First-principles data

formula, space group, method, remark, energy of mixing from Zn2TiSnO6 and Mg2TiSnO6 in the R3 structure [meV/atom]
MgZnTiSnO6, R3, WC, doubtful: it includes the strain energy of another functional's geometry, -9.054